DFT results

Substitutional Ga on the Si site paired with substitutional vanadium on the Si site in 4H-SiC (4H polytype, charge -1, spin 1/2, on the hexagonal site of Si and the quasi-cubic site of Si, about Cs symmetry, nucleus: Si with 4 C at 1.85 to 1.90 Å, 3.11 Å from the atom with the most spin, mean of 2 alike) was studied in DD-PBE0 on HSE06 geometries (remark: the isotropic part lacks core polarization), where its ²⁹Si a_iso equals -24.5 MHz and its ²⁹Si anisotropic hyperfine parameter b (with A∥ = a + 2b) equals -1.74 MHz. Within DD-PBE0 on HSE06 geometries, In on Si's site next to Se on Si's site in diamond cubic Si [Fd-3m] (charge 0, spin 1/2, about C3v symmetry, nucleus: Si with 3 Si at 2.34 Å and 1 Se at 2.48 Å, with the most spin, mean of 3 alike) (remark: probably depends on the cell's size; the isotropic part lacks core polarization) is found to have a ²⁹Si a_iso of -25.6 MHz and a ²⁹Si anisotropic hyperfine parameter b (with A∥ = a + 2b) of -12.2 MHz.